First-principles data

LiPdAs [F-43m]; r2SCAN; crystallographic density D_x 6.29 g/cm3; cohesive energy E_c 3.33 eV atom⁻¹; total DOS at the Fermi energy 0.481 per eV per atom
NiSrN [P4/mmm, no. 123]; r2SCAN; crystallographic density D_x 5.20 g/cm3; cohesive energy E_c 4.38 eV atom⁻¹
BaCdBiP [P4/nmm]; r2SCAN+rVV10; crystallographic density D_x 6.95 g/cm3; energy above the convex hull of competing phases 46 meV/atom; cohesive energy E_c 3.14 eV atom⁻¹; total DOS at the Fermi energy 0.07 per eV per atom
Sn2PbCl6 [P212121, no. 19]; r2SCAN+rVV10; crystallographic density D_x 4.68 g/cm3; energy above the convex hull of competing phases 2 meV/atom; cohesive energy E_c 3.29 eV atom⁻¹
CaBeSi [P63/mmc]; r2SCAN; crystallographic density D_x 2.25 g/cm3; total DOS at the Fermi energy 0.209 per eV per atom
InNb2C MAX phase; r2SCAN+rVV10; crystallographic density D_x 8.28 g/cm3; energy above the convex hull of competing phases -60 meV/atom; cohesive energy E_c 6.52 eV atom⁻¹; total DOS at the Fermi energy 0.42 per eV per atom; vs experiment: density = 8.29 g/cm³ (X-ray diffraction)
HfAsI [Pmmn, no. 59]; r2SCAN+D4; crystallographic density D_x 6.92 g/cm3; energy above the convex hull of competing phases 45 meV/atom
Rb2ZrBr6 [Fm-3m]; r2SCAN+rVV10; crystallographic density D_x 4.14 g/cm3; energy above the convex hull of competing phases -78 meV/atom; cohesive energy E_c 3.70 eV atom⁻¹
Cu2LiBr3 [Imm2, no. 44]; r2SCAN; crystallographic density D_x 4.44 g/cm3; energy above the convex hull of competing phases 37 meV/atom; cohesive energy E_c 3.02 eV atom⁻¹
Al2YLi [P4/mmm, no. 123]; r2SCAN; crystallographic density D_x 3.08 g/cm3; cohesive energy E_c 3.49 eV atom⁻¹; total DOS at the Fermi energy 0.547 per eV per atom
Tl2Te3 [C2/c, no. 15]; r2SCAN; crystallographic density D_x 7.55 g/cm3; energy above the convex hull of competing phases -6 meV/atom; cohesive energy E_c 2.43 eV atom⁻¹; vs experiment: Tl2Te3 (monoclinic, Cc): density = 7.988 g/cm³ (X-ray density, X-ray diffraction)
Mo4NbHf [F-43m, no. 216]; r2SCAN; crystallographic density D_x 10.35 g/cm3; energy above the convex hull of competing phases 83 meV/atom; cohesive energy E_c 5.94 eV atom⁻¹; total DOS at the Fermi energy 0.56 per eV per atom